First-principles data

Task: estimate the optPBE-vdW result for the (110) surface of NbMo [Fd-3m] (9.0 Å film).
Answer: computed band-gap energy 0.00 eV